Compound	Case	Functional	Remark	Result
initially clean Ru(10-10) after adsorption of 8.7 O atoms per nm²	reaction H2O(g) → O(surface) + H2(g), A = 0.92 nm² per surface cell	RPBE//r²SCAN+rVV10	r2SCAN+rVV10 missed its lab check; r2SCAN+rVV10's magnetism here may be an artefact	avg. reaction energy, zero to current coverage 0.10 eV
initially adsorbate-free anatase TiO2(101) with 3.4 × 10¹⁴ O atoms/cm² replaced, 2 Br for each O	reaction O(surface) + Br2(g) → 2 Br(surface) + 1/2 O2(g), A = 1.16 nm² per surface cell	HSE06//r²SCAN+rVV10	not checked against measurements	avg. reaction energy, zero to current coverage 1.03 eV
initially bare amorphous Al2O3, after replacing 0.9 O per nm² by 2 Cl each	reaction O(surface) + 2 HCl(g) → 2 Cl(surface) + H2O(g), 1.11 nm² cell	RPA@PBEsol//r²SCAN+rVV10	not checked against measurements; a rebuilt layer, which a real surface needn't reach; one patch of a glass that a learned potential made	avg. reaction energy, zero to current coverage -1.97 eV
initially bare β-Si3N4(10-10), after adsorbing 9.1 Cl per nm²	reaction 1/2 Cl2(g) → Cl(surface), 1.32 nm² cell	HSE06//r²SCAN+rVV10	not checked against measurements; a rebuilt layer, which a real surface needn't reach	avg. reaction energy, zero to current coverage -1.50 eV; incremental reaction energy, averaged from 6.0 per nm² up to this coverage -0.31 eV
initially clean Mo(110) after adsorption of 7.2 F atoms per nm²	reaction 1/2 F2(g) → F(surface), A = 0.84 nm² per surface cell	rev-vdW-DF2//r²SCAN+rVV10	r2SCAN+rVV10 missed its lab check	avg. reaction energy, zero to current coverage -4.08 eV; incremental reaction energy, averaged from 4.8 per nm² up to this coverage -4.12 eV
structurally rearranged, initially clean (001) face of monoclinic HfO2 with 5.7 oxygen atoms per square nanometer each replaced by 2 Br	reaction O(surface) + Br2(g) → 2 Br(surface) + 1/2 O2(g), A = 1.05 nm² per surface cell	rev-vdW-DF2//r²SCAN+rVV10	not checked against measurements; a rebuilt layer, which a real surface needn't reach	avg. reaction energy, zero to current coverage 0.48 eV
clean TiN(100) surface after uptake of 2.8 F atoms/nm²	reaction HF(g) → F(surface) + 1/2 H2(g), A = 0.71 nm² per surface cell	r²SCAN+rVV10	not checked against measurements	avg. reaction energy, zero to current coverage -1.80 eV
initially clean monoclinic ZrO2(-111) with 10.5 O atoms per nm² replaced by S	reaction O(surface) + H2S(g) → S(surface) + H2O(g), A = 1.33 nm² per surface cell	rev-vdW-DF2//r²SCAN+rVV10	not checked against measurements; a rebuilt layer, which a real surface needn't reach	avg. reaction energy, zero to current coverage 0.47 eV; incremental reaction energy, averaged from 6.8 per nm² up to this coverage 0.80 eV
clean AlN(10-10) surface after uptake of 8.6 H atoms/nm²	reaction 1/2 H2(g) → H(surface), A = 0.93 nm² per surface cell	HSE06//r²SCAN+rVV10	not checked against measurements	avg. reaction energy, zero to current coverage -0.89 eV; incremental reaction energy, averaged from 6.5 per nm² up to this coverage -0.94 eV
initially bare GaN(10-10), after adsorbing 9.1 HCl per nm²	reaction HCl(g) → HCl(surface, split or whole), 0.99 nm² cell	(RPA+rSE)@PBEsol//r²SCAN+rVV10	not checked against measurements; a rebuilt layer, which a real surface needn't reach	avg. reaction energy, zero to current coverage -2.07 eV
Si0.5Ge0.5(100)-(2×1), with one H on each dimer atom, after replacing 0.8 H per nm² by Cl	reaction H(surface) + HCl(g) → Cl(surface) + H2(g), 1.23 nm² cell	rev-vdW-DF2//r²SCAN+rVV10	r2SCAN+rVV10 missed its lab check on metals; one random arrangement of the alloy	avg. reaction energy, zero to current coverage -0.86 eV
initially bare Ir(111), after adsorbing 5.2 N per nm²	reaction 1/2 N2(g) → N(surface), 0.76 nm² cell	r²SCAN+rVV10	this method missed its lab check	avg. reaction energy, zero to current coverage -0.20 eV; incremental reaction energy, averaged from 3.9 per nm² up to this coverage -0.04 eV